With harmonic transition-state theory on r2SCAN+rVV10//rev-vdW-DF2, we obtain for the fragmentation SiI₂N(CH₃)₂(a) → N(CH₃)₂(a) + SiI₂(a) on (210)-oriented TiSi with silicon termination (axis convention b < c < a) (remark: the same calculation in rev-vdW-DF2 missed its lab check on barriers; a bond is so stretched that an adsorbate may be little more than its pieces; the barrier may be too low, as DFT didn't follow the whole path) a log10 of the reverse rate coefficient in s⁻¹ per surface site at 300 °C, for unit coverages of the reacting species of 1.7.
With harmonic transition-state theory on optB88-vdW//rev-vdW-DF2, we obtain for the β-Mo₂N(001) surface reaction H₂O(ad) + Cl(ad) → HCl(ad) + OH(ad) (Mo/N termination) (remark: the same calculation in rev-vdW-DF2 missed its lab check on barriers) a log10 of the reverse rate coefficient in s⁻¹ per surface site at 300 °C, for unit coverages of the reacting species of 12.8.
Calculations on the reaction MoCp2* + O* → Mo(cyclo[CCHCHCHCH])(Cp)* + OH* on Mo(111) with harmonic transition-state theory on r2SCAN+rVV10//rev-vdW-DF2 (remark: the same calculation in rev-vdW-DF2 missed its lab check on barriers; a lower minimum than the products' lies just after the saddle) yield a log10 of the reverse rate coefficient in s⁻¹ per surface site at 300 °C, for unit coverages of the reacting species of 8.0.
Calculations on the conversion of hexafluoroacetylacetonate and CH₃CH₂OH to hexafluoroacetylacetone (enol) and CH₃CH₂O on ruthenium (0001) (all species adsorbed) (Hhfac: hexafluoroacetylacetone (enol), hfac: hexafluoroacetylacetonate) with harmonic transition-state theory on r2SCAN+rVV10//rev-vdW-DF2 (remark: the same calculation in rev-vdW-DF2 missed its lab check on barriers; no saddle was found on the path) yield a log10 of the reverse rate coefficient in s⁻¹ per surface site at 300 °C, for unit coverages of the reacting species of 10.2.
Calculations on the MoCl₅* + Si* -> MoCl₄* + SiCl* step on the Si-terminated Mo₅Si₃(110) slab with harmonic transition-state theory on RPBE//rev-vdW-DF2 (remark: a bond is so stretched that an adsorbate may be little more than its pieces; further bonds break past the saddle) yield a log10 of the reverse rate coefficient in s⁻¹ per surface site at 300 °C, for unit coverages of the reacting species of -7.5.
With harmonic transition-state theory on RPBE//rev-vdW-DF2, we obtain for the reaction H2O* + I* → HI* + OH* on Si-terminated tetragonal WSi2(112) a log10 of the reverse rate coefficient in s⁻¹ per surface site at 300 °C, for unit coverages of the reacting species of 12.0.
Calculations on surface-mediated loss of the CH₃CH(CH₃)NCHCHNC(CH₃)CH₃ ligand, Co(CH₃CH(CH₃)NCHCHNC(CH₃)CH₃)* → Co* + CH₃CH(CH₃)NCHCHNC(CH₃)CH₃*, on Al/Co-terminated CoAl(110) with harmonic transition-state theory on RPBE//rev-vdW-DF2 (remark: may include the slab's own magnetism; the program warned about an electronic state; the saddle has no imaginary mode on a rigid slab) yield a log10 of the reverse rate coefficient in s⁻¹ per surface site at 300 °C, for unit coverages of the reacting species of 2.6.
Calculations on the reaction chain-C6* → CCCCC* + C* on Co/Si-terminated CoSi(100) (chain-C6: a chain of bare carbon atoms) with harmonic transition-state theory on optB88-vdW//rev-vdW-DF2 (remark: the same calculation in rev-vdW-DF2 missed its lab check on barriers; the surface itself rearranges; the barrier may be far too high, as the path may not begin at the reactant's lowest pose) yield a log10 of the reverse rate coefficient in s⁻¹ per surface site at 300 °C, for unit coverages of the reacting species of 8.2.
Calculations on the reaction Al(CH3CH(CH2)CH3)2Cl* → Al(CH3CH(CH2)CH3)Cl* + CH3CH(CH2)CH3* on Al-terminated Al3Ta(110) with harmonic transition-state theory on rev-vdW-DF2 (remark: this method missed its lab check on barriers) yield a log10 of the reverse rate coefficient in s⁻¹ per surface site at 300 °C, for unit coverages of the reacting species of 11.4 and a log10 of the probability of reaction per surface impingement from the gas at 300 °C of 0.0.
With harmonic transition-state theory on RPBE//rev-vdW-DF2, we obtain for the conversion of adsorbed AlH₂ and adsorbed CuCl into adsorbed AlH₂Cl and adsorbed Cu on Al-terminated θ-CuAl₂(001) (remark: the surface itself rearranges; the saddle is only one stage's, and another may be higher; DFT didn't follow the whole path) a log10 of the reverse rate coefficient in s⁻¹ per surface site at 300 °C, for unit coverages of the reacting species of 11.2.
Calculations on the reaction HiPr-amd* → iPr-amd* + H* on Co(0001) (HiPr-amd: N,N'-diisopropylacetamidine, iPr-amd: N,N'-diisopropylacetamidinate) with harmonic transition-state theory on RPBE//rev-vdW-DF2 yield a log10 of the reverse rate coefficient in s⁻¹ per surface site at 300 °C, for unit coverages of the reacting species of 2.7 and a log10 of the probability of reaction per surface impingement from the gas at 300 °C of -20.2.
Calculations on the reaction H2* + Cl* → HCl* + H* on Ir(111) precovered with 5.8 I per nm² (1.03 nm² cell) with harmonic transition-state theory on RPBE//rev-vdW-DF2 yield a log10 of the reverse rate coefficient in s⁻¹ per surface site at 300 °C, for unit coverages of the reacting species of 4.4.
Calculations on the reaction chain-C6* → CCCCC* + C* on Al/Sc-terminated Al3Sc(111) (chain-C6: a chain of bare carbon atoms) with harmonic transition-state theory on RPBE//rev-vdW-DF2 (remark: an adsorbed atom has sunk below the surface; the surface itself rearranges) yield a log10 of the reverse rate coefficient in s⁻¹ per surface site at 300 °C, for unit coverages of the reacting species of -3.8.
With harmonic transition-state theory on RPBE//rev-vdW-DF2, we obtain for SiH₃SiHSiH₃* dissociation to SiH₃SiH* + SiH₃* on CoSi₂(111)-Si (remark: the saddle has no imaginary mode on a rigid slab) a log10 of the reverse rate coefficient in s⁻¹ per surface site at 300 °C, for unit coverages of the reacting species of 7.6.
With harmonic transition-state theory on optB88-vdW//rev-vdW-DF2, we obtain for Ta(CH₃)₃Cl₂* dissociation to Ta(CH₃)₂Cl₂* + CH₃* on TaSi₂(101̄2)-Si (remark: the same calculation in rev-vdW-DF2 missed its lab check on barriers; the surface itself rearranges) a log10 of the reverse rate coefficient in s⁻¹ per surface site at 300 °C, for unit coverages of the reacting species of 2.0.
With harmonic transition-state theory on rev-vdW-DF2, we obtain for the reaction Hf(N(CH3)2)3(NH2)* → Hf(N(CH3)2)3* + NH2* on Hf/N-terminated HfN(100) (remark: this method missed its lab check on barriers; the program warned about an electronic state) a log10 of the reverse rate coefficient in s⁻¹ per surface site at 300 °C, for unit coverages of the reacting species of 9.9.
Calculations on the surface step NbI₅* + H* ⟶ NbI₄* + HI* on NbSi₂(101̄2) terminated by Si with harmonic transition-state theory on RPBE//rev-vdW-DF2 (remark: the surface itself rearranges; further bonds break past the saddle) yield a log10 of the reverse rate coefficient in s⁻¹ per surface site at 300 °C, for unit coverages of the reacting species of 3.0.
Calculations on the conversion of hexafluoroacetylacetonate and N₂H₄ to hexafluoroacetylacetone (enol) and NH₂NH on rhodium (111) (all species adsorbed) (Hhfac: hexafluoroacetylacetone (enol), hfac: hexafluoroacetylacetonate) with harmonic transition-state theory on RPBE//rev-vdW-DF2 (remark: the saddle has no imaginary mode on a rigid slab) yield a log10 of the reverse rate coefficient in s⁻¹ per surface site at 300 °C, for unit coverages of the reacting species of 10.4.
With harmonic transition-state theory on optB88-vdW//rev-vdW-DF2, we obtain for the reaction SiI3N(C(CH3)(NCH3))(CH3)* → SiI2N(C(CH3)(NCH3))(CH3)* + I* on Sc/Si-terminated ScSi(010) (axes c < a < b) (remark: the same calculation in rev-vdW-DF2 missed its lab check on barriers; the program warned about an electronic state; it probably has a faster way to split; no saddle, as the path falls straight to the products; a reactant or product has no intact minimum; further bonds break past the saddle) a log10 of the reverse rate coefficient in s⁻¹ per surface site at 300 °C, for unit coverages of the reacting species of -9.3.
Calculations on the conversion of TiCl₄* + H* to TiCl₃* + HCl* on the Si termination of C49-TiSi₂(021) (cell axes a < c < b) with harmonic transition-state theory on rev-vdW-DF2 (remark: this method missed its lab check on barriers; the surface itself rearranges; the path may rise further; only an estimate, as no saddle converged) yield a log10 of the reverse rate coefficient in s⁻¹ per surface site at 300 °C, for unit coverages of the reacting species of 10.2.
Calculations on the reaction Ru(PF3)4* → Ru(PF3)3* + PF3* on Al-terminated RuAl(100) with harmonic transition-state theory on rev-vdW-DF2 (remark: this method missed its lab check on barriers; an adsorbate has partly split) yield a log10 of the reverse rate coefficient in s⁻¹ per surface site at 300 °C, for unit coverages of the reacting species of -14.9.
With harmonic transition-state theory on r2SCAN+rVV10//rev-vdW-DF2, we obtain for the reaction of adsorbed Ti(CH₃)₂Cl₂ with adsorbed H to give adsorbed Ti(CH₃)Cl₂ and adsorbed CH₄ on Al-terminated γ-TiAl(110) (remark: the same calculation in rev-vdW-DF2 missed its lab check on barriers; the energy of spin polarization is rev-vdW-DF2's; the slab's lower magnetic state isn't used) a log10 of the reverse rate coefficient in s⁻¹ per surface site at 300 °C, for unit coverages of the reacting species of -0.1.
Calculations on the reaction RhCl(PF3)2* + Al(CH3)2* → Al(CH3)2Cl* + Rh(PF3)2* on Al/Rh-terminated RhAl(110) with harmonic transition-state theory on optB88-vdW//rev-vdW-DF2 (remark: the same calculation in rev-vdW-DF2 missed its lab check on barriers; only an estimate, as no saddle converged) yield a log10 of the reverse rate coefficient in s⁻¹ per surface site at 300 °C, for unit coverages of the reacting species of 5.2.
Calculations on B2* → 2 B* on Si-terminated tetragonal MoSi₂(112) with harmonic transition-state theory on RPBE//rev-vdW-DF2 (remark: the surface itself rearranges; an adsorbed atom has sunk below the surface; the barrier may be far too high, as the path may not begin at the reactant's lowest pose; only an estimate, as no saddle converged) yield a log10 of the reverse rate coefficient in s⁻¹ per surface site at 300 °C, for unit coverages of the reacting species of 5.0.